## the gas-phase dissociation FeOCl2⁻ → FeOCl⁻ + Cl
ωB97M-V//ωB97X-D3(BJ) results
remark: not checked against measurements; unsure, as CCSD(T) disagrees
reaction energy for dissociation at 0 K: 3.71 eV